At the r²SCAN level, Ba4PtGa4 (space group P42/nmc) shows a sunlight absorbed by an opaque piece of 48 %, a daylight through a 10 nm film of 23 %, a width of hyperbolic range of 0.00 eV and a mean interband ε2 from 800 to 2500 nm of 24.
According to r²SCAN, RbAcPd6O8 (space group Pm-3) has a sunlight absorbed by an opaque piece of 60 %, a daylight through a 10 nm film of 45 % and a mean interband ε2 from 800 to 2500 nm of 14.
At the r2SCAN+rVV10 level, LaP (space group P63/mmc) shows a sunlight absorbed by an opaque piece of 66 %, a daylight through a 10 nm film of 48 %, a width of hyperbolic range of 0.00 eV and a mean interband ε2 from 800 to 2500 nm of 7.6.
According to r²SCAN, Zr2VZnN (space group P4/mmm) has a sunlight absorbed by an opaque piece of 46 %, a daylight through a 10 nm film of 18 %, a width of hyperbolic range of 0.00 eV and a mean interband ε2 from 800 to 2500 nm of 30.
According to r2SCAN+rVV10, Ta2PdSe2S4 (space group C2/m) has a sunlight absorbed by an opaque piece of 65 %, a daylight through a 10 nm film of 43 %, a width of hyperbolic range of 0.00 eV and a mean interband ε2 from 800 to 2500 nm of 6.6.
According to r²SCAN, η-carbide Nb3Cr3C has a sunlight absorbed by an opaque piece of 38 %, a daylight through a 10 nm film of 13 % and a mean interband ε2 from 800 to 2500 nm of 65.
At the r²SCAN level, MnAuSb (space group F-43m) shows a sunlight absorbed by an opaque piece of 50 %, a daylight through a 10 nm film of 23 % and a mean interband ε2 from 800 to 2500 nm of 21.
According to r²SCAN, PdSnSe (space group P213) has a sunlight absorbed by an opaque piece of 48 %, a daylight through a 10 nm film of 22 % and a mean interband ε2 from 800 to 2500 nm of 25.
At the r2SCAN+rVV10 level, AgHg2InSe4 (space group I-42m) shows a sunlight absorbed by an opaque piece of 71 %, a daylight through a 10 nm film of 48 %, a width of hyperbolic range of 0.00 eV and a mean interband ε2 from 800 to 2500 nm of 3.3.
At the r²SCAN level, MoAl3 (space group C2/m) shows a sunlight absorbed by an opaque piece of 50 %, a daylight through a 10 nm film of 18 %, a width of hyperbolic range of 0.00 eV and a mean interband ε2 from 800 to 2500 nm of 12.
According to r²SCAN, TiMoSb4 (space group Cm) has a sunlight absorbed by an opaque piece of 48 %, a daylight through a 10 nm film of 18 %, a width of hyperbolic range of 0.00 eV and a mean interband ε2 from 800 to 2500 nm of 21.
At the r²SCAN level, LaTiAsO2 (space group Cmcm) shows a sunlight absorbed by an opaque piece of 65 %, a daylight through a 10 nm film of 49 %, a width of hyperbolic range of 0.00 eV and a mean interband ε2 from 800 to 2500 nm of 8.7.